Calculated properties

r²SCAN+U and HSE06 run on Mg₂VO₅B in Pbam finished: high-frequency dielectric constant ε_∞ = 3.35, ionic dielectric constant = 5.63, refractive index = 1.83, double refraction = 0.108, reflectance in the transparent region below the gap = 0.086, clamped-ion polarisability = 8.96 Å³ per formula unit
r²SCAN and r²SCAN+rVV10 run on SmRbSe₂ in R-3m finished: high-frequency dielectric constant ε_∞ = 5.04, ionic dielectric constant = 6.82, refractive index = 2.25, double refraction = 0.292, reflectance in the transparent region below the gap = 0.147, clamped-ion polarisability = 17.2 Å³ per formula unit
DFT-HSE06 run on CsCuF4 in I4/mcm finished: high-frequency dielectric constant ε_∞ = 2.23, refractive index = 1.49, double refraction = 0.097, reflectance in the transparent region below the gap = 0.039, clamped-ion polarisability = 8.18 Å³ per formula unit
DFT-HSE06 run on V₂MnAg₂SrO₈ in C2/c finished: high-frequency dielectric constant ε_∞ = 4.21, refractive index = 2.05, double refraction = 0.047, reflectance in the transparent region below the gap = 0.119, clamped-ion polarisability = 23.3 Å³ per formula unit
DFT-HSE06 run on Sn2MoO6 in P42/mnm finished: high-frequency dielectric constant ε_∞ = 4.68, refractive index = 2.16, double refraction = 0.134, reflectance in the transparent region below the gap = 0.135, clamped-ion polarisability = 14.1 Å³ per formula unit
DFT-HSE06 run on Ba₂GeS₄ in P2₁/m finished: high-frequency dielectric constant ε_∞ = 4.57, refractive index = 2.14, double refraction = 0.043, reflectance in the transparent region below the gap = 0.131, clamped-ion polarisability = 24.8 Å³ per formula unit
DFT-HSE06 run on CdHgSeS in R3m finished: high-frequency dielectric constant ε_∞ = 7.38, refractive index = 2.72, double refraction = 0.115, reflectance in the transparent region below the gap = 0.213, clamped-ion polarisability = 17.5 Å³ per formula unit
DFT-HSE06 run on RhLuO₃ in Pnma finished: high-frequency dielectric constant ε_∞ = 6.14, refractive index = 2.48, double refraction = 0.093, reflectance in the transparent region below the gap = 0.181, clamped-ion polarisability = 8.34 Å³ per formula unit